First-principles data

Mg3BN3 [P63/mmc, No. 194], Sb replacing B, substituted fraction x = 1/6 by DFT (r2SCAN) → substitution energy 5.04 eV
Ti6IrCu [Pm-3] by DFT-PBEsol → V/N 15.1 Å3/atom
CaSn2S5 (010) [P-1, No. 2], thickness t = 12.8 Å by hybrid DFT (HSE06) → surface energy σ 0.37 J m⁻²
RbNaS (100) [P4/nmm, No. 129], thickness t = 7.0 Å by SCAN → E_vac − E_CBM 1.66 eV
Ir3Zn7 [C2/m, No. 12] by DFT-PBEsol → V/N 13.5 Å3/atom
MgLa2Co2 [P4/mbm], (101) surface, 8.7 Å film by HSEsol+SOC → density of states N(E) averaged over approximately E_F ± 0.2 eV 0.530 states/eV per atom
ZrVO4 [P2/c, No. 13], neutral missing O atom (3-fold site), 24 atoms per supercell, pure elements as reference by DFT (r2SCAN) → formation enthalpy 4.63 eV
Ca3Cu2O4Br2 [I4/mmm], sheet, 1 layer by rVV10 → energy of cleavage 0.35 J m⁻²
Rh2Ge (100) [Pnma, No. 62], thickness t = 8.1 Å by HISS (remark: doubtful: it includes the strain energy of another functional's geometry) → surface energy σ 2.00 J m⁻²
BaPt2CuGa4 [R-3m, No. 166] by hybrid DFT (HSE06) → density of states N(E) averaged over approximately E_F ± 0.2 eV 0.352 states/eV per atom
V2Pd [Fd-3m, No. 227], neutral H interstitial, 24-atom host supercell by DFT (r2SCAN) → largest displacement of a host atom 0.135 angstrom
B20 RuSi, vanadium replacing Ru, substituted fraction x = 1/16 by PET-OMat-S+D3(BJ) (machine-learned potential) → substitution energy 0.41 eV
Rh7Co [Fm-3m, No. 225], Fe replacing Co, substituted fraction x = 1/4 by hybrid DFT (HSE06) (remark: not the ground state) → density of states N(E) averaged over approximately E_F ± 0.4 eV 0.712 states/eV per atom, electron spin polarization in an energy window around E_F -2.32 %, M_tot per cell 15.63 μ_B, max. atomic spin moment m_s 3.808 μ_B
Zr2Ta2MoC5 [C2/m], P substituting for C (next to 6 Ta), 1 in 15 by DFT (r2SCAN) → unit-cell edge length a 5.630 angstrom, unit-cell parameter b 3.251 angstrom, unit-cell parameter c 13.26 angstrom, average of the 6 shortest interatomic distances from the doping site 2.463 angstrom, ΔV_atom/V_atom 3.455 %
double perovskite Sr2AlNbO6, Hf replacing Nb, substituted fraction x = 1/4 by DFT (r2SCAN) (remark: doubtful) → M_tot per cell 0.332 μ_B, max. atomic spin moment m_s 0.030 μ_B
Pt3TeSe5 [R3], sheet, 2 layers by rVV10 (remark: doubtful) → ionization potential (IP) 5.22 eV